DFT results

With r2SCAN, we obtain for Mo2TaSi2C5 (P3m1) (remark: without LO-TO splitting) an ω_max(Γ) of 810 cm⁻¹.

Calculations on Sn2CdPb2S5 (R-3m) with r2SCAN yield a cell volume per atom of 24.5 Å3/atom.